interstitial-type O defect near the boundary of non-crystalline HfO₂ on non-crystalline In₃GaZn₂O₈, 1.4 Å deep in amorphous HfO₂ measured from interface 2, 0 state with 2 Hf and 1 O neighbours, -2 state with 2 Hf and 1 Zn neighbours / HSE06 (remark: one site in one model; the defect moves or rebonds away from this site; not converged with the cell's size; this method missed its lab check) / 0/-2 CTL referenced to the VBM of amorphous In₃GaZn₂O₈ 1.89 eV / trap depth below the conduction band of amorphous In₃GaZn₂O₈, 0/-2 transition 0.37 eV / 0/-2 CTL referenced to the VBM of amorphous HfO₂ 1.84 eV / trap depth below the conduction band of amorphous HfO₂, 0/-2 transition 3.71 eV
carbon on the oxygen site with added hydrogen near the interface of a-Al₂O₃ on a-In₃GaZn₂O₈, within non-crystalline Al₂O₃, 0.3 Å from interface no. 1 / r2SCAN (remark: one site in one model; one charge is only metastable; the glass itself may hold the carrier; the passivant doesn't stay bonded at the defect; includes a wider rearrangement of the stack; an unsure charge correction; its depth differs with its charge; the same calculation in HSE06 missed its lab check) / +5/+3 CTL referenced to the VBM of amorphous In₃GaZn₂O₈ 1.91 eV